r2SCAN gives P-decorated Σ3 (111)[1-10] STGB of BCC Mo (interstitial segregant, 5.82 atoms/nm² of boundary) (remark: the solute changed the boundary's structure) a shortest P-Mo distance of 2.33 Å, a Bader charge of the P solute of -1.07 e and an expansion normal to the boundary, relative to the clean one of 0.60 Å.